Computed values

| crystal | case | theory | result |
|---|---|---|---|
| the first intermediate in the aqueous cleavage of the Ge-Si bond of GeH2F-SiH3 (a cluster model of SiGe) by HF2⁻ | 3 further explicit waters, etchant at 1 mol/L, associative path; at this point: adduct | ωB97M-V/SMD//B3LYP-D4 | Wiberg bond order (WBO) of the germanium–silicon bond to the leaving group 0.98; IAO charge on the central Ge atom 0.70 e; net atomic charge of the leaving Si from IAO population analysis 0.42 e |
| third saddle point along the reaction coordinate for Ge–Si cleavage by HF2⁻ in water (SiGe modeled as a GeH2F-SiH3 cluster) | 3 further explicit waters, etchant at 1 mol/L, associative path; at this point: Ge-F forms and 2 H transfers | ωB97M-V/SMD//B3LYP-D4 | Wiberg bond order (WBO) of the germanium–silicon bond to the leaving group 0.04; IAO charge on the central Ge atom 1.28 e; net atomic charge of the leaving Si from IAO population analysis -0.29 e; Wiberg bond index (WBI) for the incipient Ge–F bond 0.11 |
| aqueous-phase GeH2F-SiH3 | before the bond indicated by the dash is attacked | ωB97M-V/SMD//B3LYP-D4 | Wiberg bond order (WBO) of the germanium–silicon bond to the leaving group 0.97; IAO charge on the central Ge atom 0.73 e; net atomic charge of the leaving Si from IAO population analysis 0.43 e; E_HOMO -10.237 eV; LUMO energy level (E_LUMO, potentially a diffuse state) 0.957 eV |
| second transition state in the aqueous oxidation of the Ge-Si bond of GeH(OH)2-SiH3 (a cluster model of SiGe) by H2O2 with NH3 | 3 further explicit waters, etchant at 1 mol/L, its parts already together, multistep oxidation; at this point: Ge-O forms, Ge-Si breaks, O-O breaks and 2 H transfers | ωB97M-V/SMD//B3LYP-D4 | Wiberg bond order (WBO) of the germanium–silicon bond to the leaving group 0.43; IAO charge on the central Ge atom 0.74 e; net atomic charge of the leaving Si from IAO population analysis 0.81 e; Wiberg bond index (WBI) for the incipient Ge–O bond 0.15 |
| reaction intermediate for oxidation of the Ge-Si bond in GeH2(OH)-SiH3 (SiGe cluster) by aqueous ClO⁻ | 3 further explicit waters, etchant at 1 mol/L, multistep oxidation; at this point: adduct | ωB97M-V/SMD//B3LYP-D4 | Wiberg bond order (WBO) of the germanium–silicon bond to the leaving group 0.95; IAO charge on the central Ge atom 0.64 e; net atomic charge of the leaving Si from IAO population analysis 0.39 e |
| second transition state in the aqueous oxidation of the Ge-Si bond of GeH(SiH3)2-SiH3 (a cluster model of SiGe) by H2O2 with NH3 | 3 further explicit waters, etchant at 1 mol/L, its parts already together, multistep oxidation; at this point: Ge-O forms, Ge-Si breaks, O-O breaks and 2 H transfers | ωB97M-V/SMD//B3LYP-D4 | Wiberg bond order (WBO) of the germanium–silicon bond to the leaving group 0.40; IAO charge on the central Ge atom -0.31 e; net atomic charge of the leaving Si from IAO population analysis 0.83 e; Wiberg bond index (WBI) for the incipient Ge–O bond 0.12 |